Computed values

IrNiMg$_2$O$_6$ in R3, no. 146 was studied in r2SCAN meta-GGA, where its bulk modulus equals 163 GPa.
V$_4$MgCu$_3$O$_{14}$ in P1, no. 1 was studied in r²SCAN+U, where its bulk modulus equals 76 GPa.